When Li substituting for Zn in Y2Co2Zn (space group P4/mbm) (1 in 6) is calculated with r2SCAN+rVV10, the density of states within about 0.4 eV of the Fermi level is 0.814 states/eV per atom, the spin polarisation near the Fermi level is -34.32 %, the net spin moment of the cell is 12.13 μB and the largest spin moment on one atom is 1.527 μB.